DFT results

When Ag3AsS4 (space group Pmn21) (+2.25% shear strain between [100] and [010]) is calculated with r²SCAN (remark: doubtful: the cell may not be fully relaxed), the calculated band gap is 0.86 eV. We ran LDA (VWN) on HfRh (space group P4/mmm) and found that its density of states within about 0.2 eV of the Fermi level is 0.966 states/eV per atom and its mean Fermi velocity is 5.130 10⁵ m/s.